DFT results

Q: What does r2SCAN give for an In atom (neighbours O at 2.11, 2.12, 2.14, 2.19, 2.24 and 2.36 Å; nearest metal Ga at 3.00 Å; 5.23 Å from the defect) at an O vacancy (charge +1; the missing O was bonded to 1 In and 2 Zn; nearest metals Zn at 1.7 Å, In at 2.2 Å, Zn at 2.3 Å, Zn at 3.7 Å and In at 4.0 Å) in low-density amorphous structure of InGaZnO₄ at 5.24 grams per cubic centimetre (remark: not checked against measurements; a learned potential made the glass; this method's Ga and In couplings were 30 to 70% too small in two measured radicals; the isotropic part lacks core polarization; this form is never the stable one in HSE06)?
A: The ¹¹⁵In Fermi contact hyperfine coupling is 104 MHz, the A_min(¹¹⁵In) (hyperfine principal value of smallest magnitude) is 98.0 MHz, the ¹¹⁵In hyperfine coupling tensor principal component (intermediate in magnitude) is 100 MHz and the ¹¹⁵In HFCC (largest-magnitude principal component) is 113 MHz.

Task: estimate the ωB97X-D3(BJ) result for gaseous IrI(CO)3⁻ (doublet, anion of: tricarbonyliodoiridium).
Answer: zero-point energy EZP 0.674 eV, ω_min (harmonic) 27 cm⁻¹ and highest vibrational frequency in the harmonic approximation 2092 cm⁻¹

Q: What does rev-vdW-DF2//r²SCAN+rVV10 give for the reaction Ga (adatom) + Si (top layer) → Ga (top layer) + Si (adatom) (an adatom's exchange into the top layer) on bare Si(001)-(2×1) surface, biaxial strain −3.0% (A = 2.22 nm² per surface cell) (remark: not checked against measurements; a bare dimer is flat rather than buckled in some state)?
A: The reaction energy (negative = exothermic) is 0.70 eV.

Q: What does r²SCAN+rVV10 give for the H₂S adsorption complex on clean Ta(110) (associative (non-dissociative) adsorption at 0.81 nm⁻²) (remark: at best metastable, as a reacted form is lower in r2SCAN+rVV10)?
A: The shortest S_ads–Ta_surf bond distance is 2.52 Å and the largest change in S-H bond length on adsorption is 0.022 Å.

Task: estimate the r²SCAN+rVV10 result for polar o-ZrO₂ with 6.25% of the cations replaced by Sc and 1.56% of the O sites left vacant as compensation ((001) film, -3% epitaxial strain, one Zr₃₀Sc₂O₆₃ SQS supercell).
Answer: Born effective charge Z* of Sc (average) 3.96 e, Born effective charge Z* of Zr (average) 5.36 e and Born effective charge Z* of O (average) -2.68 e

Task: estimate the r²SCAN with semicore states result for an O atom (bonded to 1 In, 1 Ga and 1 Zn at 1.81 to 2.09 Å) in amorphous phase of In-Ga-Zn-O with 2:1:1 cation stoichiometry (defect-free, melt-quenched sample 2) (remark: such values missed their lab check; a learned potential made the glass).
Answer: ¹⁷O quadrupolar coupling constant C_Q 5.87 MHz

Q: What does HISS give for an As dangling bond (backed by two Ga and one As) with added H near the interface of Al2O3 on As-terminated GaAs(001) (1.2 Å from interface 2 on the GaAs side, bottom As-terminated GaAs(001) surface in contact with Al₂O₃) (remark: one site in one model; a lower structure may be missing; not checked against measurements)?
A: The E_pass (vs. H₂ molecules, EF at GaAs midgap, exothermic if negative) is 0.42 eV.

Task: estimate the PBEsol (partly with r²SCAN force constants) + T-matrix and Boltzmann transport result for B on Mg's site in MgO (Fm-3m) (charge +1, B relaxed off the site, no free-carrier scattering) (remark: the same calculation in r2SCAN missed its lab check on dopants that give free carriers; the defect's scattering is probably a little low).
Answer: κ_lat(300 K) at a defect concentration of 1×10¹⁷ cm⁻³ 54.2 W m-1 K-1, lattice thermal conductivity κL (300 K, 1e18 defects/cm³) 54.0 W m-1 K-1, lattice thermal conductivity at 300 K for a defect concentration of 1 × 10¹⁹ cm⁻³ 52.0 W m-1 K-1, phononic thermal conductivity at 300 K with 1 × 10²⁰ defects per cubic centimeter 40.4 W m-1 K-1 and phononic thermal conductivity at 300 K with 1 × 10²¹ defects per cubic centimetre 21.0 W m-1 K-1

Q: What does PBEsol give for Zr-doped antipolar orthorhombic Pbca HfO₂ with 25% of the cation sites occupied by Zr (zero pressure, one Hf₂₄Zr₈O₆₄ SQS)?
A: The pseudocubic lattice parameter, shortest axis is 4.999 Å, the intermediate pseudocubic lattice parameter is 5.052 Å and the maximum pseudocubic lattice parameter is 5.226 Å.

Task: estimate the ωB97M-V//r²SCAN+rVV10 result for the reaction Ga* + NH3(g) → Ga(NH3)* at a top Ga atom (originally bonded to 5 F) on five-coordinate site of GaF₃(01-12) (surface area of 2.01 nm² per cell) (remark: not checked against measurements).
Answer: ligand uptake energy (negative = exothermic) -2.46 eV

Task: estimate the rev-vdW-DF2 result for SiH₃CH₂CHCH₂* -> SiH₂CH₂CHCH₂* + H* on δ-Ni₂Si(100) with Ni termination, in the b < a < c setting (remark: this method missed its lab check; it probably has a faster way to split).
Answer: activation barrier relative to the adsorbed reactant 0.02 eV and transition-state level on the energy profile, with the gas-phase reactant as zero -2.76 eV

Q: What does r2SCAN give for the vacancy-hydrogen pair (V_O–Hᵢ) in baddeleyite-type hafnia (charge -2, at a 4-fold site of O, C1 symmetry, atom: the defect's H, with 3 Hf and 3 O as neighbours)?
A: The ωE (stiffest axis, all other atoms clamped) is 1496 cm⁻¹, the Einstein-oscillator wavenumber ν̃_E for one atom vibrating along its second-stiffest axis in an otherwise rigid lattice is 1199 cm⁻¹ and the single-atom vibrational frequency in the softest direction with all other atoms frozen is 801 cm⁻¹.

Task: estimate the ωB97M-V//PBE0-D3(BJ) result for the gas-phase reaction Al(tBu)Cl2 → AlCl2 + tBu (remark: not checked against measurements).
Answer: bond dissociation enthalpy at 298 K 301.8 kJ mol⁻¹, Gibbs free energy of reaction at 298 K and 1 bar 250 kJ mol⁻¹, Gibbs free energy of reaction at 500 K and 1 bar 213 kJ mol⁻¹ and Gibbs free energy of reaction at 700 K and 1 bar 177 kJ mol⁻¹

Q: What does rev-vdW-DF2 give for CH₃C(CH)OH(ads) → CH₃C(CH)O(ads) + H(ads) on the Ru(10-15) surface?
A: The O-H bond length in the transition state (breaking bond) is 1.36 Å, the transition-state imaginary-mode wavenumber with immobile slab atoms, sign dropped is 1240 cm⁻¹, the q_ads(TS), net Bader charge is -0.56 e and the ZPVE correction to the forward barrier height is -0.20 eV.

Q: What does ωB97X-D3(BJ) give for gaseous ScCl3(NCMe) (name: (acetonitrile)trichloroscandium)?
A: The zero-point energy EZP is 1.393 eV.

Q: What does HISS give for substitutional silver in germanium (Ge) (net spin moment: 0 μB for charge +1, 1 μB for charge 0) (remark: the spin is unsure; a lower electronic state was found; such values missed their lab check)?
A: The luminescence band width at 0 K for capture of an electron by the defect with charge +1 is 0.05 eV.

Task: estimate the r²SCAN+rVV10 result for Mg single atom on free-standing 1L h-BN with a four-atom vacancy cluster (one N plus three neighbours) whose 6 rim atoms are substituted by O (at its adsorption site).
Answer: Mg Bader charge 0.09 e, atomic moment of magnesium by Hirshfeld analysis 0.00 μB, N↑ − N↓ 0 μB, closest Mg–O distance 3.54 Å and closest Mg–B distance 3.82 Å

Task: estimate the optB88-vdW//rev-vdW-DF2 result for CH3NHCHC adsorbed on Ni(111) (remark: the same calculation in rev-vdW-DF2 missed its lab check).
Answer: ΔEf (vs. CH₄(g), NH₃(g), H₂(g)) 2.89 eV

Task: estimate the rev-vdW-DF2//r²SCAN+rVV10 result for the reaction HfCl4 → HfCl3* + Cl* at a full inhibitor layer of ethanol (bound by EtOH → C2H5O* + ½ H2; 6.7 per nm²), less one molecule per cell, on bare TiN(100) (1.78 nm² cell) (remark: not checked against measurements).
Answer: ΔEr for forming the adsorbed products from the non-interacting reactants -2.31 eV

Q: What does r²SCAN with HSE06 band edges give for niobium replacing titanium in tetragonal PTO (remark: a further charge may be stable; this method missed its lab check)?
A: The highest thermodynamically stable charge state is 1 e and the lower limit of the stable charge states is 0.00 e.

Q: What does PBE0-D3(BJ) on r²SCAN+rVV10 geometries give for the reaction Si-O + H2O → Si-OH + H-O of one molecule with one Si-O bond in Al₂SiO₅ glass (attack on Si with 4 O ligands, at one bond of length 1.61 Å selected for a low TS, leaving O attached to 1 Si and 1 Al at 122° relative to the bond) (remark: barely checked against measurements; a learned potential made the glass; other bonds change too; probably about 0.2 eV too low, to judge by coupled cluster on molecules; the search is unsure in glasses with a metal; includes the molecule's move from another atom, where it may react more easily; the attacked bond doesn't fully break)?
A: The transition-state energy above the molecule's lowest state beside the bond is 0.34 eV.

Q: What does PBE0-D3(BJ)//ωB97X-D3(BJ) give for the CCl₂I⁺ + H + 2e⁻ channel in electron ionization of gaseous CHCl₂I?
A: The thermochemical reaction threshold ΔE(0 K) is 11.55 eV.

Q: What does r2SCAN give for Ti at the Σ7 (321)[-111] symmetric tilt grain boundary in fcc Rh (substituting for Rh 3.4 Å from the boundary plane, one solute atom per 0.81 nm²) (remark: this method missed its lab check)?
A: The ΔE_seg (bulk Rh substitutional reference, negative = exothermic segregation) is -0.01 eV.

Task: estimate the RPBE on rescaled PBEsol geometries result for the surface step with line direction [1-10] on the (110) plane of tungsten disilicide (WSi₂) (C11b structure, unreconstructed, one layer high, from the vicinal (2 2 -1) surface with terraces 15.6 Å wide, lowest-energy edge termination in PBEsol at midway chemical potentials, whose least coordinated atom is Si with 5 neighbours, with 1 more Si atom per period than the crystal and its terraces would have) (remark: the same calculation in r2SCAN+rVV10 missed its lab check; not converged with the slab's thickness or the k-mesh; the unreconstructed terrace may be unstable against steps).
Answer: step energy per repeat unit at the midpoint of the pure-element chemical potential limits -90 meV, step formation energy β per unit length (chemical potentials halfway between the elemental limits) -19.6 meV/Å, step energy per repeat unit under W-rich conditions (Δμ_W = 0 relative to elemental W) 141 meV and step energy per repeat unit under Si-rich conditions (Δμ_Si = 0 relative to elemental Si) -321 meV